## Tl2ReCl4F2 [C2/m]
r2SCAN+rVV10 results
energy above the ground-state hull: 27 meV per atom
atomisation energy per atom: 3.69 eV per atom
density ρ: 6.31 g/cc
formation energy with SOC: -1.447 eV per atom

## CaYCuSe3 [P21/m]
r²SCAN results
4d orbital population per Y atom (occupied states): 1.9
3d orbital population per Cu atom (occupied states): 9.8
occupied Cu 3d band center relative to the valence band maximum: -2.12 eV
4p orbital population per Se atom (occupied states): 5.0
occupied Se 4p band center relative to the valence band maximum: -3.07 eV